tetragonal rutile SnO₂, Pd on the Sn site, total spin moment of 1 μB in the +1 charge state and 0 μB in the 0 charge state by hybrid DFT (HSE06) (remark: such values missed their lab check) -> relaxation energy (charge +1, from the geometry of charge 0) 0.68 eV, Huang Rhys factor (charge +1, from the geometry of charge 0) 18, effective phonon energy (charge +1, along the +1/0 configuration coordinate) 28 meV, relaxation energy (charge 0, from the geometry of charge +1) 0.97 eV, Huang Rhys factor (charge 0, from the geometry of charge +1) 23, effective phonon energy (charge 0, along the +1/0 configuration coordinate) 35 meV